First-principles data

thallium scandium plutonium telluride (Tl₃ScPu₂Te₆) in C2/m, No. 12 | r2SCAN+rVV10 | n(Pu 5f) per atom summed over filled states: 5.4 | occupied Pu 5f band center relative to the valence band maximum: -0.89 eV | n(Te 5s) per atom summed over filled states: 1.7 | occupied Te 5s band center relative to the valence band maximum: -10.77 eV | n(Te 5p) per atom summed over filled states: 4.4 | occupied Te 5p band center relative to the valence band maximum: -2.27 eV
copper chromium vanadium sulfide (CuCrVS₄) in Imma, No. 74 | DFT-r2SCAN | n(S 3p) per atom summed over filled states: 4.7 | E_F-referenced center of mass of the occupied S 3p partial DOS: -3.50 eV
YMgPd4In2 in R-3m | DFT-r2SCAN | n(In 5p) per atom summed over filled states: 2.4 | E_F-referenced center of mass of the occupied In 5p partial DOS: -2.99 eV
palladium gallium antimonide (Pd₈GaSb₂) in C2/m, No. 12 | DFT-r2SCAN | n(Sb 5s) per atom summed over filled states: 1.5 | E_F-referenced center of mass of the occupied Sb 5s partial DOS: -10.30 eV | n(Sb 5p) per atom summed over filled states: 3.2 | E_F-referenced center of mass of the occupied Sb 5p partial DOS: -4.52 eV
Sm-Pd-In compound Sm₂Pd₂In in P4/mbm, No. 127 | DFT-r2SCAN | n(Sm 5d) per atom summed over filled states: 2.1 | E_F-referenced center of mass of the occupied Sm 5d partial DOS: -2.38 eV | n(Pd 4d) per atom summed over filled states: 9.3 | E_F-referenced center of mass of the occupied Pd 4d partial DOS: -3.35 eV | n(In 5s) per atom summed over filled states: 1.2 | E_F-referenced center of mass of the occupied In 5s partial DOS: -5.61 eV
ytterbium rhenium oxide (YbRe₂O₈) in P3̄m1, No. 164 | r2SCAN+rVV10 | n(O 2p) per atom summed over filled states: 4.7 | occupied O 2p band center relative to the valence band maximum: -5.84 eV
Sr₂Gd₂Ge₂O in I4/mmm, No. 139 | DFT-r2SCAN | n(Gd 5d) per atom summed over filled states: 1.8 | E_F-referenced center of mass of the occupied Gd 5d partial DOS: -2.96 eV | n(Gd 4f) per atom summed over filled states: 7.1 | E_F-referenced center of mass of the occupied Gd 4f partial DOS: -5.40 eV | n(Ge 4s) per atom summed over filled states: 1.5 | E_F-referenced center of mass of the occupied Ge 4s partial DOS: -7.72 eV
strontium ruthenium silver nitride (Sr₂RuAgN) in P4/mmm, No. 123 | DFT-r2SCAN | n(Ru 4d) per atom summed over filled states: 7.3 | E_F-referenced center of mass of the occupied Ru 4d partial DOS: -1.85 eV | n(Ag 4d) per atom summed over filled states: 9.9 | E_F-referenced center of mass of the occupied Ag 4d partial DOS: -4.84 eV | n(N 2p) per atom summed over filled states: 4.2 | E_F-referenced center of mass of the occupied N 2p partial DOS: -4.26 eV